Simulation summary

HSE06 run on Ba2SnPbO6 (space group C2/m) finished: theoretical band gap = 1.42 eV
optB86b-vdW run on Zr3S2Se4 (space group P-3m1) finished: enthalpy of formation = -1.49 eV atom⁻¹
r2SCAN run on ScIr3Al2 (space group P4/mmm) finished: density of electronic states g(E) within roughly 0.2 eV on either side of the Fermi level = 0.267 states/eV per atom, Drude ħω_p (ab-plane component) = 3.884 eV, bare c-axis plasma frequency ω_p,c = 3.248 eV, product of resistivity and electron mean free path, averaged over directions = 26.16 10⁻¹⁶ Ω m², ρλ perpendicular to the c-axis = 29.65 10⁻¹⁶ Ω m², out-of-plane (c-axis) ρλ product = 21.17 10⁻¹⁶ Ω m²
HSE06 run on HfZr2Zn3 (space group P4/mmm) finished: volume per atom = 18.3 A^3/atom
r2SCAN run on chalcopyrite ZnSiSb2 (remark: doubtful) finished: low-frequency dielectric constant = 15.1
HSE06 run on CaMgIn (space group P4/nmm), under 3 GPa pressure (remark: without LO-TO splitting) finished: highest phonon wavenumber at q = 0 (without LO–TO splitting) = 255 cm^-1
HISS run on MgScPtRh (space group F-43m) (remark: doubtful) finished: density of electronic states g(E) within roughly 0.2 eV on either side of the Fermi level = 0.259 states/eV per atom
r2SCAN+D3(BJ) run on Ba2ScSbO6 (space group Fm-3m) finished: volume per atom = 13.8 A^3/atom
PET-OMat-S (machine-learned potential) run on CoCu5 (space group Cmmm) finished: volume per atom = 11.7 A^3/atom
BEEF-vdW run on SrAg2GaIn (space group Imm2) finished: volume per atom = 25.2 A^3/atom
rev-vdW-DF2 run on Ir3Zn (space group Pmmm) finished: density of electronic states g(E) within roughly 0.2 eV on either side of the Fermi level = 0.879 states/eV per atom, mean Fermi velocity ⟨v_F⟩ = 3.626 10⁵ m/s
MGGAC run on ordered ZrS1.5Te0.5 (space group P3m1) finished: theoretical band gap = 0.00 eV